Computed values

GeSc2Se2Te2, sheet / DFT (PBE) (remark: doubtful) / E_vac − E_VBM 5.75 eV